Ti–O bond cleavage in Ti(OH)3-OTi(OH)3 (a cluster model of TiO2) by H2SO4 in aqueous solution, via initial addition of the incoming ligand to the metal, 1 M etchant as a preformed complex, 3 added explicit waters
functional: PBE0-D3(BJ)/SMD//B3LYP-D4
remark: this method missed its lab check; includes the metal's uptake of water; the metal may hold too few waters; forms with a further bridge, which can be much lower, were left out
G(reactant complex) − G(separated reactants) at 25 °C: -29.0 kJ/mol
free-energy difference at 25 °C (first intermediate, with the bond intact and a non-water entering group attached to the metal, minus separated reactants): -41.2 kJ/mol
G_rel of the 2nd TS (H transfer, 25 °C, reference: reactants at infinite separation): -24.2 kJ/mol
second-intermediate free energy referenced to the free reactants (bond not yet broken, entering group other than water bonded to the metal, 25 °C): -27.8 kJ/mol
G(TS3, Ti-O breaking) − ΣG(isolated reactants) at 25 °C: -0.1 kJ/mol

In–N bond cleavage in InCl2(H2O)-NHIn(OH)2(H2O) (a cluster model of InN) by HF in aqueous solution, 3 additional explicit H₂O, etchant at 1 mol L⁻¹, path starting with binding of the new group at the metal center
functional: ωB97M-V/C-PCM//B3LYP-D4
remark: this method missed its lab check; includes the metal's uptake of water; the metal may hold too few waters; forms with a further bridge, which can be much lower, were left out
G(reactant complex) − G(separated reactants) at 25 °C: -66.1 kJ/mol
ΔG of TS1 for In-F bond formation at 25 °C with respect to the separate reactants: -49.9 kJ/mol
relative free energy of the pre-cleavage intermediate carrying a new non-aqua ligand on the metal (25 °C, sum of isolated reactants set to zero): -78.3 kJ/mol
ΔG(separated reactants → TS2) for In–N bond cleavage with transfer of hydrogen at 25 °C: -25.5 kJ/mol
product-complex free energy at 25 °C, referenced to the free reactants: -98.3 kJ/mol

Ge-Ge bond oxidation of GeH2(OH)-GeH3 (germanium cluster model) by peracetic acid with HF in aqueous solution, 3 additional explicit water molecules, 1 M preassociated etchant, stepwise oxidation
functional: ωB97M-V/C-PCM//B3LYP-D4
remark: this method missed its lab check
G(reactant complex) − G(separated reactants) at 25 °C: 33.1 kJ/mol
free energy of activation from the separated reactants to the first transition state at 25 °C (Ge–O bond formation with 2 hydrogen transfers): 57.8 kJ/mol
ΔG_IM relative to the sum of the isolated reactants (adduct intermediate, T = 25 °C): 23.0 kJ/mol
product-complex free energy at 25 °C, referenced to the free reactants: -361.8 kJ/mol

the aqueous oxidation of the Si-Si bond of SiF3-Si(SiH3)2GeH3 (a cluster model of SiGe) by peracetic acid, 3 further explicit waters, etchant at 1 mol/L, multistep oxidation
functional: ωB97M-V/C-PCM//B3LYP-D4
remark: this method missed its lab check
G(reactant complex) − G(separated reactants) at 25 °C: 30.8 kJ/mol
Gibbs energy of activation for TS1 measured from the separated reactants (Si-O formation and H transfer, 25 °C): 43.7 kJ/mol
ΔG_IM relative to the sum of the isolated reactants (adduct intermediate, T = 25 °C): 36.9 kJ/mol
ΔG‡ of TS2 for Si–O formation with Si–Si cleavage, O–O cleavage and H transfer at 25 °C, measured from the separated reactants: 53.5 kJ/mol
product-complex free energy at 25 °C, referenced to the free reactants: -467.0 kJ/mol

the aqueous oxidation of the Si-Si bond of SiH3-SiH3 (a cluster model of silicon) by HO2⁻, no further explicit waters, etchant at 1 mol/L, multistep oxidation
functional: ωB97M-V/SMD//B3LYP-D4
remark: this method missed its lab check; with so few waters the separated reactants lie too high, so the etchant seems too reactive
G(reactant complex) − G(separated reactants) at 25 °C: 22.8 kJ/mol
ΔG of TS1 for Si-O bond formation at 25 °C with respect to the separate reactants: 30.2 kJ/mol
Gibbs energy at 25 °C of intermediate 1 (bond not yet cleaved) with respect to the infinitely separated reactants: -8.6 kJ/mol
ΔG(TS2) relative to separated reactants at 25 °C, Si–O forms and Si–O breaks: 20.2 kJ/mol
free energy of intermediate 2 (an adduct) with respect to the isolated reactants at 25 °C: -9.1 kJ/mol
Gibbs energy of the third transition state relative to the separated reactants (Si-O forms, Si-Si breaks and O-O breaks, 25 °C): 17.2 kJ/mol

Si-O scission by HF with H3PO4 (aqueous, SiO2 modeled as the cluster Si(OSiH3)(OH)F-OSiH3), 3 extra explicit H2O, [preassociated etchant] = 1 M, associative mechanism
functional: ωB97M-V/SMD//B3LYP-D4
remark: this method missed its lab check
G(reactant complex) − G(separated reactants) at 25 °C: 27.1 kJ/mol
Gibbs energy of activation for TS1 measured from the separated reactants (Si-F formation and H transfer, 25 °C): 37.8 kJ/mol
G_rel of the 2nd TS (H transfer, 25 °C, reference: reactants at infinite separation): 37.7 kJ/mol
free energy of intermediate 2 (an adduct) with respect to the isolated reactants at 25 °C: 30.1 kJ/mol
G(TS3, Si-O breaking) − ΣG(isolated reactants) at 25 °C: 36.1 kJ/mol
product-complex free energy at 25 °C, referenced to the free reactants: 19.0 kJ/mol

Sn–O bond cleavage in SnF3-OSn(OH)3 (a cluster model of SnO2) by H3PO4 in aqueous solution, 3 additional explicit H₂O, etchant at 1 mol L⁻¹, path starting with binding of the new group at the metal center
functional: LC-ωPBE-D3(BJ)/SMD//B3LYP-D4
remark: this method missed its lab check; includes the metal's uptake of water; the metal may hold too few waters; forms with a further bridge, which can be much lower, were left out
G(reactant complex) − G(separated reactants) at 25 °C: -141.5 kJ/mol
relative free energy of the pre-cleavage intermediate carrying a new non-aqua ligand on the metal (25 °C, sum of isolated reactants set to zero): -182.7 kJ/mol
product-complex free energy at 25 °C, referenced to the free reactants: -150.2 kJ/mol

Si-Si bond oxidation of SiH3-SiH3 (silicon cluster model) by H2O2 in aqueous solution, explicit solvation by 4 extra waters, 1 molar etchant, oxidation in more than one elementary step
functional: r2SCAN-D4/SMD//B3LYP-D4
remark: this method missed its lab check
G(reactant complex) − G(separated reactants) at 25 °C: 28.5 kJ/mol
Gibbs energy of the uncleaved intermediate referenced to infinitely separated reactants at 25 °C: 84.4 kJ/mol
ΔG‡ of TS2 for Si–O formation with Si–Si cleavage, O–O cleavage and H transfer at 25 °C, measured from the separated reactants: 81.2 kJ/mol
product-complex free energy at 25 °C, referenced to the free reactants: -465.4 kJ/mol

acid hydrolysis of the Si-C bond of Si(OH)3-C6H5 by H3O⁺ in water (cluster model of an as-deposited or plasma-treated low-k film), explicit solvation by 3 extra waters, 1 molar etchant, direct channel, not via an adduct
functional: PBE0-D3(BJ)/SMD//B3LYP-D4
remark: this method missed its lab check; probably too high, as the hydronium must stay beside the bond
G(reactant complex) − G(separated reactants) at 25 °C: 16.5 kJ/mol
TS1 Gibbs energy minus the sum of the isolated reactant Gibbs energies (H transfer, T = 25 °C): 117.9 kJ/mol
Gibbs energy of the uncleaved intermediate referenced to infinitely separated reactants at 25 °C: 82.9 kJ/mol
Gibbs energy of the second transition state relative to the separated reactants (Si-O forms and Si-C breaks, 25 °C): 107.3 kJ/mol
product-complex free energy at 25 °C, referenced to the free reactants: -57.0 kJ/mol

the aqueous cleavage of the Si-O bond of Si(NH2)3-OSiH3 (a cluster model of silicon oxynitride) by F⁻ with NH4⁺, 3 further explicit waters, etchant at 1 mol/L, its parts already together, associative path
functional: ωB97M-V/C-PCM//B3LYP-D4
remark: this method missed its lab check
G(reactant complex) − G(separated reactants) at 25 °C: 36.7 kJ/mol
Gibbs energy of activation for TS1 measured from the separated reactants (Si-O formation and H transfer, 25 °C): 65.8 kJ/mol
ΔG(INT1, adduct) at 25 °C relative to separated reactants: 7.0 kJ/mol
G_rel of the 2nd TS (H transfer, 25 °C, reference: reactants at infinite separation): 21.9 kJ/mol
free energy of intermediate 2 (an adduct) with respect to the isolated reactants at 25 °C: -10.0 kJ/mol
ΔG(isolated reactants → TS3) at 25 °C with the Si-F bond forming in TS3: 29.0 kJ/mol

aqueous oxidation of the Si-H bond of Si(OH)3-H by peracetic acid with HF, 3 additional explicit water molecules, 1 M preassociated etchant, stepwise oxidation
functional: ωB97M-V/C-PCM//B3LYP-D4
remark: this method missed its lab check
G(reactant complex) − G(separated reactants) at 25 °C: 19.0 kJ/mol
free energy of activation from the separated reactants to the first transition state at 25 °C (Si–O bond formation with 2 hydrogen transfers): 68.5 kJ/mol
ΔG_IM relative to the sum of the isolated reactants (adduct intermediate, T = 25 °C): 63.1 kJ/mol
ΔG‡ of TS2 measured from the separated reactants at 25 °C (H–O formation with Si–H and O–O scission): 108.2 kJ/mol
product-complex free energy at 25 °C, referenced to the free reactants: -462.5 kJ/mol

the aqueous cleavage of the Ge-H bond of Ge(SiH3)3-H (a cluster model of SiGe) by water (helped by NH3), 3 further explicit waters, etchant at 1 mol/L, direct path with no adduct
functional: PBE0-D3(BJ)/SMD//B3LYP-D4
remark: this method missed its lab check
G(reactant complex) − G(separated reactants) at 25 °C: 25.4 kJ/mol
activation free energy ΔG‡ for Ge–H scission with Ge–O bond formation and H transfer at 25 °C (referenced to infinitely separated reactants): 134.0 kJ/mol
product-complex free energy at 25 °C, referenced to the free reactants: 39.0 kJ/mol

aqueous H2O2 with NH3 oxidizing the Ge-Ge bond of the germanium model cluster Ge(GeH3)2(OH)-GeH3, 3 additional explicit water molecules, 1 M preassociated etchant, stepwise oxidation
functional: ωB97M-V/SMD//B3LYP-D4
remark: this method missed its lab check
G(reactant complex) − G(separated reactants) at 25 °C: 17.2 kJ/mol
ΔG_IM relative to the sum of the isolated reactants (adduct intermediate, T = 25 °C): 38.7 kJ/mol
ΔG‡ of TS2 for Ge–O formation with Ge–Ge cleavage, O–O cleavage and H transfer at 25 °C, measured from the separated reactants: 108.3 kJ/mol
product-complex free energy at 25 °C, referenced to the free reactants: -345.6 kJ/mol

the aqueous cleavage of the Si-H bond of SiH2(NH2)-H (a cluster model of hydrogen-rich nitride or polysilazane) by HF2⁻, 3 further explicit waters, etchant at 1 mol/L, associative path
functional: LC-ωPBE-D3(BJ)/SMD//B3LYP-D4
remark: this method missed its lab check
G(reactant complex) − G(separated reactants) at 25 °C: 29.4 kJ/mol
ΔG of TS1 for Si-F bond formation at 25 °C with respect to the separate reactants: 39.6 kJ/mol
ΔG(INT1, adduct) at 25 °C relative to separated reactants: -29.8 kJ/mol
Gibbs energy of the Si–F bond-forming transition state (TS2) at 25 °C measured from the reactants at infinite separation: 10.6 kJ/mol
free energy of intermediate 2 (an adduct) with respect to the isolated reactants at 25 °C: -7.9 kJ/mol
G(TS3, Si-H breaking) − ΣG(isolated reactants) at 25 °C: 44.0 kJ/mol

the aqueous oxidation of the In-As bond of In(OH)2(H2O)-AsH2 (a cluster model of InAs) by H2O2, 6 further explicit waters, etchant at 1 mol/L, multistep oxidation
functional: r2SCAN-D4/SMD//B3LYP-D4
remark: this method missed its lab check; includes the metal's uptake of water; the metal may hold too few waters
G(reactant complex) − G(separated reactants) at 25 °C: -39.2 kJ/mol
free energy of activation from the separated reactants to the first transition state at 25 °C (In–O bond formation with 2 hydrogen transfers): -7.6 kJ/mol
relative free energy of the pre-cleavage intermediate carrying a new non-aqua ligand on the metal (25 °C, sum of isolated reactants set to zero): -28.1 kJ/mol
Gibbs free energy of TS2 (As–O bond formation, In–As and O–O bond cleavage, H transfer) relative to the separated reactants at 25 °C: 33.3 kJ/mol
product-complex free energy at 25 °C, referenced to the free reactants: -289.8 kJ/mol

scission of the Si-N bond of Si(OH)3-NHSiH3 (a Si3N4 model cluster) by HF2⁻ in aqueous solution, +1 explicit H2O, [etchant] = 1 M, associative route
functional: r2SCAN-D4/SMD//B3LYP-D4
remark: this method missed its lab check; with so few waters the separated reactants lie too high, so the etchant seems too reactive
G(reactant complex) − G(separated reactants) at 25 °C: -1.6 kJ/mol
ΔG of TS1 for Si-F bond formation at 25 °C with respect to the separate reactants: 35.5 kJ/mol
ΔG(INT1, adduct) at 25 °C relative to separated reactants: 14.6 kJ/mol
Gibbs free energy change from the isolated reactants to the second transition state (involving 2 H transfers) at 25 °C: 44.9 kJ/mol
free energy of intermediate 2 (an adduct) with respect to the isolated reactants at 25 °C: 2.6 kJ/mol
G(TS3, Si-N breaking) − ΣG(isolated reactants) at 25 °C: 5.6 kJ/mol